Simulation summary

| Formula | Symmetry | Case | Method | Result |
|---|---|---|---|---|
| BaVMnP2 | I-4m2 | -2.25% biaxial strain in the (001) plane, other dimensions held | PBEsol | net magnetic moment μ 0.18 μB per atom |
| rhombohedral TlFeF6 | #148 | - | PBEsol+SOC | net magnetic moment μ 0.62 μB per atom |
| Ti2PbN | R-3m | - | PBEsol | ΔE_f -1.05 eV per atom |
| CsGaO2 | Fd-3m | - | PBEsol | ΔE_f -1.79 eV per atom |